r²SCAN+rVV10//rev-vdW-DF2 gives the elementary step CCHCHCHCO* + * → CHCHCHC* + CO* on Pt(111) (remark: not checked against measurements) a reaction energy (each species adsorbed separately) of -0.53 eV.

r²SCAN+rVV10 gives the reaction CH3* + H* → CH4(g) (recombinative desorption) at two top atoms that face each other across a trough (In-CH3 and Sb-H) on otherwise clean InSb(110) (1.80 nm² cell) (remark: not checked against measurements) a reaction energy (to the separated products) of -1.06 eV, a reaction energy (to the adsorbed products, before desorption) of -1.25 eV and a desorption energy of the gaseous product of 0.20 eV.

r2SCAN predicts that an In atom (bonded to 5 O; 3.76 Å from the defect) at an O vacancy holding two H (charge +2; as one H on metal and a hydroxyl; the missing O was bonded to 4 In; nearest metals In at 1.9 Å, In at 2.4 Å, In at 2.5 Å, In at 2.9 Å and Zn at 3.5 Å) in amorphous In-Zn-O with In:Zn = 2:1 (remark: such values missed their lab check, which had only other elements; a learned potential made the glass) has a quadrupole coupling C_Q of ¹¹⁵In of 295 MHz and a field-gradient asymmetry η of 0.46.

optB88-vdW//rev-vdW-DF2 gives the reaction HCHO* → HCO* + H* on Ru(0001) precovered with 5.9 CH3 per nm² (1.02 nm² cell) (remark: the same calculation in rev-vdW-DF2 missed its lab check on clean surfaces' barriers; any barrier to entering the layer is left out) an energy of the transition state relative to the gas-phase reactant of -1.10 eV.

r²SCAN+rVV10 predicts that the reaction O-H* + SnMe4 → O-SnMe3* + CH4 (first ligand exchange) on α-cristobalite SiO₂(101) surface with 4.9 single silanol groups/nm² (cell area 1.63 nm²) has a zero-point correction to the activation barrier (from the adsorbed state) of -0.09 eV, a zero-point correction to the transition-state energy (relative to the separated reactants) of -0.09 eV, a zero-point correction to the adsorption energy before reaction of 0.00 eV and a zero-point correction to the reaction energy (from the separated reactants to the separated products) of -0.04 eV.

ωB97M-V/C-PCM//B3LYP-D4 predicts that the aqueous WO₂(OH)-OWO₂OH + HF₂⁻ reaction (W–O cleavage, WO₃ cluster model) (1 M etchant, 3 more waters treated explicitly, bond from the metal to the incoming group forms first) (remark: this method missed its lab check; includes the metal's uptake of water; the metal may hold too few waters; forms with a further bridge, which can be much lower, were left out) has a Gibbs energy of the reactant complex relative to the separated reactants (25 °C) of -82.8 kJ/mol, a Gibbs energy of the first intermediate relative to the separated reactants (with the bond whole and a new group other than water on the metal, 25 °C) of -125.7 kJ/mol, a Gibbs energy of the second transition state relative to the separated reactants (W-F forms and H transfer, 25 °C) of -98.9 kJ/mol, a Gibbs energy of the second intermediate relative to the separated reactants (with the bond whole and a new group other than water on the metal, 25 °C) of -157.7 kJ/mol and a Gibbs energy of the third transition state relative to the separated reactants (W-O breaks, 25 °C) of -101.0 kJ/mol.

ωB97M-V//ωB97X-D3(BJ) gives the gas-phase ligand exchange W((CH3)3CN)2(N(CH3)2)2 + BH3 → WH((CH3)3CN)2(N(CH3)2) + BH2N(CH3)2 (remark: not checked against measurements) a reaction enthalpy at 298 K of -108.7 kJ/mol, a Gibbs energy of reaction at 100 °C and 1 bar of -114.9 kJ/mol, a Gibbs energy of reaction at 200 °C and 1 bar of -117.5 kJ/mol, a Gibbs energy of reaction at 300 °C and 1 bar of -120.1 kJ/mol and a Gibbs energy of reaction at 400 °C and 1 bar of -122.8 kJ/mol.

r2SCAN gives interstitial O₂ in amorphous In-Zn-O (In:Zn = 1:1) (at a site beside a void where it rests at charge 0 as a triplet O2 molecule, with O bonded to In at 2.58 Å, and O bonded to Zn at 2.19 Å, Fermi level at the conduction band minimum, against O2 gas) (remark: a learned potential made the glass; not checked against measurements, and a related check on crystals missed; without dispersion; one site in one model; in a larger cell the conduction band may take its electrons) a formation energy (charge -2) of 1.01 eV.

r2SCAN gives Ir diffusion via vacancies in dinickel silicide (Ni₂Si) in #62 (at a Ni lattice site with a paired Ni vacancy, cell axes ordered b < a < c) a Bader charge of Ir (at the transition state) of -1.48 e, a magnetic moment of Ir (at the transition state) of 0 μB, a relaxation volume (at the transition state) of 2.6 Å³, a shortest Ir-Si distance (at the transition state) of 2.28 Å and a shortest Ir-Ni distance (at the transition state) of 2.57 Å.

r2SCAN predicts that Cr on the Hf site in HZO (HfZrO₄) in #7 (total magnetic moment 1 μB for q = +1 and 2 μB for q = 0) (remark: this method missed its lab check) has a transition level above valence band (+1/0) of 0.74 eV and a transition level below conduction band (+1/0) of 3.73 eV.

PBE0-D3(BJ) on r²SCAN+rVV10 geometries gives the reaction Se-Se + HBr → Se-Br + H-Se of one molecule with one Se-Se bond in amorphous-phase GeSe₂ (at one 2.34 Å bond picked for a low transition state and for a low product, with the attacked Se bonded to 1 Se and 1 Ge, and the leaving Se to 1 Se and 1 Ge at an angle of 101° to the bond) (remark: the same calculation in r2SCAN+rVV10 missed its lab check on reaction energies; a learned potential made the glass; counted from a lower form of the glass) a reaction energy (from the free gas and the empty glass, negative if favourable) of -0.19 eV.

HSE06 on r²SCAN+rVV10 geometries gives an antiparallel bilayer of H-WTe2 on GaS in AbbA BaB stacking (stacking listed bottom to top, anions in uppercase, layers strained to a common in-plane lattice constant) (remark: not checked against measurements) a valence band maximum relative to the vacuum above (at K) of -5.027 eV, a share of the valence band maximum on layer 1 from the bottom of 0.00 %, a share of the valence band maximum on layer 2 from the bottom of 100 %, a conduction band minimum relative to the vacuum above (at K) of -3.612 eV, a share of the conduction band minimum on layer 1 from the bottom of 0.00 % and a share of the conduction band minimum on layer 2 from the bottom of 100 %.

rev-vdW-DF2//r²SCAN+rVV10 predicts that the reaction O-H* + TiCl4 → O-TiCl3* + HCl (first ligand exchange) on hydroxylated rutile SnO2(110), with 4.7 terminal OH and 4.7 bridging OH per nm² (1.29 nm² cell) (remark: not checked against measurements; includes a rearrangement after desorption; sensitive to the slab's thickness) has a desorption energy of the gaseous product of 0.09 eV.

RPBE//PBE0-D3(BJ) gives the gas-phase reaction CH3CH2N(CH3)CH3 → HN(CH3)2 + C2H4 (remark: the same calculation in ωB97M-V missed its lab check on main-group barriers) an activation enthalpy at 298 K (one step) of 247.8 kJ/mol.

r²SCAN ΔSCF gives an In atom (neighbours O at 2.11, 2.14, 2.20, 2.23 and 2.37 Å; H at 1.92 Å; nearest metal Zn at 2.96 Å; 1.92 Å from the defect) at an O vacancy holding one H (charge -1; as H on metal; the missing O was bonded to 3 In and 1 Ga; nearest metals Ga at 1.8 Å, In at 2.2 Å, In at 2.4 Å, In at 2.5 Å and Ga at 3.4 Å) in a-InGaZnO (In:Ga:Zn = 2:1:2) (remark: not checked against measurements; a learned potential made the glass; it may ionize in a larger cell; metals trap two of the electrons, and in HSE06 such forms are almost never as stable as charge +1; without the cell's charged background, about 0.2 eV higher per unit of positive charge) a core-level In 3d binding-energy shift (relative to its element's mean in the defect-free film) of -0.39 eV.

PBEsol gives atomic site-swapping disorder in Al3 Zr4 in #191 (S_LRO = 0.75, versus 1 for the ordered crystal and 0 for random site occupancy) a density of states at the Fermi level of 0.75 states/(eV atom) and an energy above the perfect crystal of 0.138 eV/atom.

r²SCAN+rVV10 on rev-vdW-DF2 geometries gives an ordered monolayer of the thiol C10H5F17S (R-SH → RS* + H*, R = 1H,1H,2H,2H-perfluorodecyl, H* on a surface anion) on α-Al₂O₃ (surface orientation (11̄02), no adsorbates) (grafting density 3.08 molecules/nm², 3 per simulation cell) (remark: this kind of calculation missed its lab check; such changes were mostly too negative) a change in work function on coating (the step in the vacuum level, with no band bending) of 1.24 eV.

HSE06 predicts that Al on the Hf site next to Si on the Hf site in monoclinic hafnium oxide in #14 (charge 0, spin 1/2, about C1 symmetry, nucleus: O with 1 O at 2.13 Å and 3 Hf at 2.14 to 2.20 Å, with the most spin) (remark: a lower, rearranged state exists) has a net p spin on the atom (in its PAW sphere) of 0.496 electrons.

DD-PBE0 on HSE06 geometries gives Hf on the Zr site next to Y on the Zr site in monoclinic zirconia in #14 (spin-1 center in the +1 charge state, symmetry close to C1) a net spin on all the Hf atoms of 0.00 electrons, a net spin on all the O atoms of 2.07 electrons, a net spin on all the Y atoms of -0.01 electrons and a net spin on all the Zr atoms of -0.06 electrons.

HISS gives H interstitial near the HfSiO₄–Si(001) interface (d = 0.2 Å into a-HfSiO₄ from interface #1, Si(001) (upper face)/HfSiO₄, CN = 1 (to Si) for q = +1, CN = 1 (to Si) for q = -1) (remark: one site in one model; one charge is only metastable; its rebonding leaves an atom further out short of a bond; not converged with the cell's size; the same calculation in HSE06 missed its lab check) a transition level above valence band of Si (+1/0) of 2.31 eV.

HSE06 on r²SCAN geometries gives bulk GaAs (F-43m) in which Hf substitutes for 6.25% of the Ga (N_Hf = 1.4×10²¹ cm⁻³) (neutral dopants on a regular lattice, r2SCAN cell of the dopant-free crystal, SOC off) (remark: not checked against measurements) a share of the conduction band edge on Hf of 0.5 % and a spin splitting of the conduction band edge (minority minus majority) of 0.022 eV.

transition-state theory on PBEsol with r²SCAN+rVV10's prefactor predicts that an individual Ta atom on the (100) surface of Rh (remark: the same calculation in r2SCAN+rVV10 missed its lab check on barriers; the adatom is metastable, as it's lower once it enters or rearranges the surface; the prefactor is assumed, and may be tenfold off) has a rate per path of exchange with a surface atom (25 °C) of 1e-09 s⁻¹, a rate per path of exchange with a surface atom (100 °C) of 1.9e-05 s⁻¹, a rate per path of exchange with a surface atom (250 °C) of 1.5 s⁻¹ and a rate per path of exchange with a surface atom (400 °C) of 730 s⁻¹.

RPBE on rescaled r²SCAN geometries (VASP) gives Se solute atom at an Au lattice site, coherent TB on (111), in gold (Au) in #225 (bulk site taken as the zero of energy) (remark: not checked against measurements; a lower structure may be missing) a site energy (0.0 Å from the fault's middle, in hexagonal stacking) of -0.035 eV and a site energy (2.4 Å from the fault's middle, in cubic stacking) of -0.037 eV.

r2SCAN predicts that an O atom (bonded to 2 In and 1 Ga; 3.56 Å from the defect) at an O vacancy holding two H (charge +2; as one H on metal and a hydroxyl; the missing O was bonded to 2 In and 1 Ga; nearest metals In at 2.0 Å, In at 2.1 Å, Ga at 2.8 Å, Ga at 3.0 Å and Ga at 3.4 Å) in amorphous In-Ga-Zn oxide (In:Ga:Zn = 3:2:1) (remark: not checked against measurements; a learned potential made the glass; without the cell's charged background, about 0.2 eV higher per unit of positive charge; with the core hole its sign may differ) has an initial-state O 1s binding-energy shift (relative to its element's mean in the defect-free film) of -0.09 eV and an initial-state O 1s binding-energy shift (relative to the same atom without the defect) of -0.04 eV.